Calculated properties

Formula; System; Functional; Remark; Result
wurtzite ZnO with Ga replacing Zn at the 180° domain wall on (21-30); IDB* with kinks 2.5 u.c. apart, migration step = shift of the existing kinks, q = +1, A_wall = 89 Å² per defect; r2SCAN on r2SCAN+rVV10 geometries; "not checked against measurements; uncorrected for its images' field, which can attract the wall"; "easier-direction activation barrier for a domain-wall step across the defect 0.554 eV; domain-wall step barrier through the defect, harder direction 0.555 eV; overall activation energy for the domain wall to cross the defect, easier direction 0.570 eV; Ea for domain-wall motion past the defect (overall, hard direction) 0.625 eV"
the reaction NH2* → NH* + H* on Ir(111); -; rev-vdW-DF2; this method missed its lab check; activation barrier relative to the adsorbed reactant 1.04 eV
chlorinated monoclinic HfO2(-111), with 9.2 Cl per nm²; reaction Hf(HCOO)4* → Hf vacancy + Hf(HCOO)4(g) at a top Hf atom (originally bonded to 4 O and 3 Cl), 1.31 nm² cell; rev-vdW-DF2//r2SCAN+rVV10; "not checked against measurements; includes the strain of a crowded layer; may include a rearrangement of the surface"; etch product desorption energy 3.53 eV
gas-phase dissociative ionization e⁻ + La(vinyl)Cl2 → LaCl2⁺ + C2H3 + 2 e⁻; -; ωB97M-V//ωB97X-D3(BJ); not checked against measurements; thermodynamic threshold energy at 0 K 9.40 eV
stack of 5 WSe2 monolayers arranged as AbA BcB AbA CaC AbA; stacking notation starts at the bottom, capitals mark anions; HSE06 on r2SCAN+rVV10 geometries; not checked against measurements; "absolute Γ-point VBM position (referenced to the vacuum above) -5.231 eV; VBM weight on layer 1 from the bottom 9 %; VBM weight on layer 2 from the bottom 39 %; VBM weight on layer 3 from the bottom 36 %; VBM weight on layer 4 from the bottom 14 %; VBM weight on layer 5 from the bottom 2 %"
aqueous Si(NH2)F2-NH2; before any attack on the bond shown by the dash; ωB97M-V/SMD//B3LYP-D4; -; "Si–N(leaving group) Wiberg bond index 0.88; IAO charge on the central Si atom 1.96 e; IAO atomic charge on the departing N atom -1.07 e; highest occupied MO energy -10.347 eV; LUMO energy (may be a diffuse state) 0.839 eV"
Sc-doped, O-deficient tetragonal ZrO2 (P42/nmc) with Sc on 6.25% of cation sites and compensating vacancies on 1.56% of O sites; in-plane lattice fixed to the polar phase's (111) plane at -2% biaxial strain, most stable orientation of this phase, one Zr30Sc2O63 special quasirandom structure; LDA; not checked against measurements; "minimum pseudocubic lattice parameter 5.010 angstrom; intermediate pseudocubic lattice constant 5.015 angstrom; longest cell edge in the pseudocubic setting 5.091 angstrom"
amorphous Si44N62H26 (a model of SiN:H at 20 at.% H concentration); reaction Si-N + HF → Si-F + H-N of one molecule with one Si-N bond, one Si–N bond (1.78 Å, chosen for a low saddle-point energy), Si under attack 4-fold coordinated by N, leaving N shared by 1 H and 2 Si at 112° and 133° to the bond; r2SCAN+rVV10; "this method missed its lab check on reaction energies; the glass is a bond-switching model; the attacked bond doesn't fully break"; "ΔGr (T = 25 °C, pi = 1 bar for every gas) -0.15 eV; ΔGr (T = 400 °C, pi = 1 bar for every gas) 0.45 eV; ΔGr (T = 900 °C, pi = 1 bar for every gas) 1.23 eV"